compound & symmetry & method & calculated lowest direct bandgap [eV] \\
\hline
ordered Rb0.25K0.75O & C2, monoclinic & HSE & 4.19 \\